compound; space group; method; result
Er3NiSi3; C2/m; r2SCAN; volume per atom 19 Å^3/atom
Zr3Pd3Sb4; I-43d, cubic; HSE06; theoretical bandgap energy 0.8 eV
silver gallium telluride; P2_1/c, monoclinic; r2SCAN+rVV10; "electron effective mass for density of states calculations 0.10 m0; conduction-band effective DOS at room temperature 8.4e+17 per cm³; energy separation between the two lowest conduction bands 0.15 eV; effective mass of holes 1.1 m0; m*_DOS,h 1.3 m0; effective density of states for holes at room temperature 3.7e+19 per cm³"
CsRbAgP; P2_1/m, monoclinic; r2SCAN+rVV10; "electron effective mass for density of states calculations 0.48 m0; conduction-band effective DOS at room temperature 8.4e+18 per cm³; energy separation between the two lowest conduction bands 0.52 eV; effective mass of holes 2.3 m0; m*_DOS,h 2.0 m0; effective density of states for holes at room temperature 7.3e+19 per cm³"
Ba2HgNpS6; P2_1/c, monoclinic; r2SCAN+rVV10; "barium 5p occupation number per atom 6.0; occupied Ba 5p band centre relative to the VBM -11.87 eV; mercury 5d occupation number per atom 9.9; occupied Hg 5d band centre relative to the VBM -6.39 eV; neptunium 6d occupation number per atom 2.9; neptunium 5f occupation number per atom 3.9"
RhPdGaAl; P4mm, tetragonal; r2SCAN; "ħω_p 6.00 eV; rms electron group velocity at E_F 7.63 ×10⁵ m/s; product of resistivity and mean free path 11.8 ×10⁻¹⁶ Ω m²; plasma frequency along the direction where it is lowest 5.24 eV; largest principal value of ω_p 7.28 eV; best-axis ρλ 9.24 ×10⁻¹⁶ Ω m²"
Cu6ZnIn; Pmm2, orthorhombic; r2SCAN; "imaginary part of the interband dielectric function at 0.5 eV 17; imaginary part of the interband dielectric function at 0.75 eV 25; imaginary part of the interband dielectric function at 1 eV 27; imaginary part of the interband dielectric function at 1.25 eV 17; imaginary part of the interband dielectric function at 1.5 eV 12; imaginary part of the interband dielectric function at 2 eV 4.0"
K2InCrBr6; P2_1/c, monoclinic; r2SCAN+U+rVV10; "NN Cr–Br separation 2.54 Å; NN In–Br separation 3.03 Å; NN K–Br separation 3.27 Å"